{"compound": "ScGaNb2O8", "space_group": "C222", "method": "LDA", "calculated minimum direct band gap [eV]": 2.043}